Computed values

| Crystal | Functional | Shortest C-W distance (adsorbate C, surface W) [angstrom] |
|---|---|---|
| atomic C on W(110) | rev-vdW-DF2 | 2.00 |